Simulation summary

crystal  case  method  remark  result
Si0.5Ge0.5(100)-(2×1) with the dangling bond of every dimer atom saturated by one Cl  surface Si atom (bonded to Si and 3 Ge, and to N of the adsorbate; 2.8 Å below the adsorbate-free surface's top heavy atom) beside intact adsorbed NH3, adsorbate coverage of 0.82 per nm²  HSE06 ΔSCF on r2SCAN+rVV10 geometries  one random arrangement of the alloy  EB(Si 2p3/2) (adsorbate-free surface E_vac = 0, calibrated to one experimental line) 106.04 eV; XPS chemical shift of Si 2p3/2 from the substrate component 0.61 eV
pristine (010) facet of Pnma NiSi (smallest lattice constant b)  surface Si atom (bonded to 4 Ni, and to Cl and Nb of the adsorbate; 0.1 Å above the adsorbate-free surface's top heavy atom; one of 2 alike) beside reacted NbCl5 (split into Cl3Nb (on Ni and Si), Cl (on Si) and Cl (on Ni and Si)), adsorbate coverage of 0.89 per nm²  PBEsol ΔSCF on r2SCAN+rVV10 geometries  its lab check passed, but had no case like this; the thin slab distorts; the surface is metastable, as it has a lower form; other products may be lower  Si 2p3/2 core-level binding energy relative to EF (calibrated against one experimental peak) 100.14 eV; XPS chemical shift of Si 2p3/2 from the substrate component 0.38 eV
hydroxylated w-ZnO(0001) with a bridging OH coverage of 5.6 nm⁻²  Si atom (in Cl2HSi; bonded to H and 2 Cl, and to O of the surface) of reacted SiHCl3 (split into Cl2HSi (on O) and Cl (on Zn)), adsorbate coverage of 0.92 per nm²  r2SCAN ΔSCF on r2SCAN+rVV10 geometries  its lab check passed, but had no case like this; the slab has an unscreened polarization field; the slab's own field lowers the top's lines by roughly 0.2 eV against the substrate's; other products may be lower  EB(Si 2p3/2) (adsorbate-free surface E_vac = 0, calibrated to one experimental line) 105.78 eV
p(2×2) asymmetric-dimer reconstruction of clean Si(100)  surface Si atom (bonded to 2 Si, and to O of the adsorbate; 0.3 Å below the adsorbate-free surface's top heavy atom; one of 2 alike) beside reacted RuO4 (inserted into a surface Si-Si bond), adsorbate coverage of 0.85 per nm²  PBEsol ΔSCF on r2SCAN+rVV10 geometries  its lab check passed, but had no case like this; other products may be lower  EB(Si 2p3/2) (adsorbate-free surface E_vac = 0, calibrated to one experimental line) 105.01 eV; XPS chemical shift of Si 2p3/2 from the substrate component 0.67 eV
hydroxylated α-Al2O3(0001), with 15.3 bridging OH per nm²  Si atom (in Cl4Si2; bonded to 3 Cl and Si) of the adsorbed product of the step O-H* + O-Si(SiCl3)Cl2* → (O)2Si(SiCl3)Cl* + HCl (earlier: Si2Cl6 binds at O-H and loses Cl as HCl; SiCl3 = trichlorosilyl), coverage 0.73 per nm²  r2SCAN ΔSCF on r2SCAN+rVV10 geometries  its lab check passed, but had no case like this; the product may have lower forms  EB(Si 2p3/2) (adsorbate-free surface E_vac = 0, calibrated to one experimental line) 107.04 eV
Ge(100)-(2×1), with one OH and one H on each dimer, and every OH on the same side of the row  Si atom (in Cl2HSi; bonded to H and 2 Cl, and to O of the surface) of reacted SiH2Cl2 (split into Cl2H2OSi (with OH from the slab, with no bond to the surface) and H (on Ge)), coverage 0.78 per nm²  PBEsol ΔSCF on r2SCAN+rVV10 geometries  its lab check passed, but had no case like this; other products may be lower  EB(Si 2p3/2) (adsorbate-free surface E_vac = 0, calibrated to one experimental line) 107.47 eV
clean (100)-oriented TiN surface  Si atom (bonded to 3 O and C, and to N of the surface) of intact adsorbed Si(nPr)(OMe)3, adsorbate coverage of 0.56 per nm²  r2SCAN ΔSCF on r2SCAN+rVV10 geometries  its lab check passed, but had no case like this; the hole is probably overscreened in this small cell  Si 2p3/2 core-level binding energy relative to EF (calibrated against one experimental peak) 102.70 eV
clean monoclinic ZrO2(-111) surface  Si atom (in C3H9Si; bonded to 3 C, and to O of the surface) of reacted SiMe3F (split into C3H9Si (on O) and F (on Zr)), adsorbate coverage of 0.75 per nm²  r2SCAN ΔSCF on r2SCAN+rVV10 geometries  its lab check passed, but had no case like this; other products may be lower  EB(Si 2p3/2) (adsorbate-free surface E_vac = 0, calibrated to one experimental line) 105.94 eV
bare C54-TiSi2(001)  surface Si atom (bonded to 2 Si and 3 Ti, and to O of the adsorbate; level with the adsorbate-free surface's top heavy atom) beside intact adsorbed HCHO, coverage 0.64 per nm²  RPBE ΔSCF on r2SCAN+rVV10 geometries  its lab check passed, but had no case like this; the thin slab distorts; the surface is metastable, as it has a lower form  Si 2p3/2 core-level binding energy relative to EF (calibrated against one experimental peak) 99.83 eV; XPS chemical shift of Si 2p3/2 from the substrate component 0.75 eV
a-HfO2 functionalized with OH at 6.7 groups/nm²  Si atom (bonded to 3 H and N) of intact adsorbed SiH3(NEt2), adsorbate coverage of 0.84 per nm²  r2SCAN ΔSCF on r2SCAN+rVV10 geometries  its lab check passed, but had no case like this; one small patch, and a learned potential made the glass  EB(Si 2p3/2) (adsorbate-free surface E_vac = 0, calibrated to one experimental line) 105.71 eV
bare Cu(100)  Si atom (in Cl5Si2; bonded to 2 Cl and Si, and to 2 Cu of the surface) of reacted Si2Cl6 (split into Cl5Si2 (on Cu) and Cl (on Cu)), coverage 0.99 per nm²  PBEsol ΔSCF on r2SCAN+rVV10 geometries  its lab check passed, but had no case like this; other products may be lower  Si 2p3/2 core-level binding energy relative to EF (calibrated against one experimental peak) 100.99 eV
dried a-SiO2 slab with a free OH coverage of 1.4 nm⁻² and strained Si exposed at the surface  Si atom (bonded to H and 3 N) of intact adsorbed SiH(NMe2)3, adsorbate coverage of 0.69 per nm²  HSE06 ΔSCF on r2SCAN+rVV10 geometries  its lab check passed, but had no case like this; one small patch, and a learned potential made the glass; the surface is metastable, as it has a lower form; at best metastable, as a reacted form is lower  EB(Si 2p3/2) (adsorbate-free surface E_vac = 0, calibrated to one experimental line) 107.60 eV; XPS chemical shift of Si 2p3/2 from the substrate component -1.25 eV
amorphous Si3N4 with 4.3 F and 4.3 NH per nm²  surface Si atom (bonded to 3 N, and to O of the adsorbate; 1.7 Å below the adsorbate-free surface's top heavy atom) beside reacted O3 (split into O (on N) and O2 (on Si)), coverage 0.86 per nm²  r2SCAN ΔSCF on r2SCAN+rVV10 geometries  its lab check passed, but had no case like this; one small patch, and a learned potential made the glass; the surface is metastable, as it has a lower form; other products may be lower  EB(Si 2p3/2) (adsorbate-free surface E_vac = 0, calibrated to one experimental line) 107.12 eV; XPS chemical shift of Si 2p3/2 from the substrate component 0.11 eV; Si 2p3/2 core-level shift excluding final-state screening, relative to the same line of the substrate -0.02 eV; final-state (screening) contribution to the Si 2p3/2 binding energy shift from the substrate line 0.13 eV
clean (101) face of TiO2 in the anatase structure  Si atom (bonded to 3 H and N) of intact adsorbed SiH3(NiPr2), adsorbate coverage of 0.86 per nm²  r2SCAN ΔSCF on r2SCAN+rVV10 geometries  its lab check passed, but had no case like this  EB(Si 2p3/2) (adsorbate-free surface E_vac = 0, calibrated to one experimental line) 106.28 eV
pristine β-Ga2O3(010)  Si atom (in SiH3; bonded to 3 H, and to O of the surface) of reacted SiH4 (split into SiH3 (on O) and H (on Ga)), adsorbate coverage of 0.73 per nm²  r2SCAN ΔSCF on r2SCAN+rVV10 geometries  its lab check passed, but had no case like this; the surface is metastable, as it has a lower form; other products may be lower  EB(Si 2p3/2) (adsorbate-free surface E_vac = 0, calibrated to one experimental line) 107.13 eV
clean Si-Co-Si trilayer-terminated CoSi2(111)  surface Si atom (bonded to 3 Co and 3 Si, and to I of the adsorbate; 0.1 Å below the adsorbate-free surface's top heavy atom; one of 2 alike) beside reacted SiI4 (split into I2Si (on Co and Si) and 2 × I (on Co and Si)), adsorbate coverage of 0.91 per nm²  PBEsol ΔSCF on r2SCAN+rVV10 geometries  its lab check passed, but had no case like this; other products may be lower  Si 2p3/2 core-level binding energy relative to EF (calibrated against one experimental peak) 99.53 eV; XPS chemical shift of Si 2p3/2 from the substrate component -0.05 eV
bare Al(111) slab  Si atom (in SiH3; bonded to 3 H, and to Al of the surface) of the adsorbed product of the step SiH4 → SiH3* + H*, adsorbate coverage of 0.91 per nm²  RPBE ΔSCF on r2SCAN+rVV10 geometries  its lab check passed, but had no case like this; the product may have lower forms  Si 2p3/2 core-level binding energy relative to EF (calibrated against one experimental peak) 99.28 eV
clean (10-10)-oriented GaN surface  Si atom (in H2ISi; bonded to 2 H and I, and to N of the surface) of reacted SiH2I2 (split into H2ISi (on Ga and N) and I (on Ga)), adsorbate coverage of 1.01 per nm²  PBEsol ΔSCF on r2SCAN+rVV10 geometries  its lab check passed, but had no case like this; other products may be lower  EB(Si 2p3/2) (adsorbate-free surface E_vac = 0, calibrated to one experimental line) 106.42 eV
bare Ta(110) slab  Si atom (bonded to N and 3 C; one of 2 alike) of intact adsorbed SiMe3(NHSiMe3), adsorbate coverage of 0.81 per nm²  RPBE ΔSCF on r2SCAN+rVV10 geometries  its lab check passed, but had no case like this  Si 2p3/2 core-level binding energy relative to EF (calibrated against one experimental peak) 101.37 eV